First-principles data

When the initial uptake of tetrakis(dimethylamido)hafnium after the inhibitor 2,2,6,6-tetramethyl-3,5-heptanedione (enol) (100 Pa; a layer with a one-molecule gap in each cell wherever it stays) on bare W(110) against amorphous Si<sub>3</sub>N<sub>4</sub> having 4.3 NH<sub>2</sub> and 4.3 NH sites per nm² (precursor at 10 Pa) is calculated with transition-state theory on rev-vdW-DF2//r2SCAN+rVV10 (no better than guessing on published processes) (remark: this method missed its lab check on sticking probabilities; first steps on ideal surfaces, not a film's selectivity; one patch of a glass that a learned potential made; the slab has a lower form; this approach missed its lab check on selectivity; uptake on W(110) may be too high), the log10 of the uptake rate on W(110) over that on Si3N4 (150 °C) is 3.5, the log10 of the uptake rate on W(110) over that on Si3N4 (250 °C) is 4.9 and the log10 of the uptake rate on W(110) over that on Si3N4 (350 °C) is 5.8.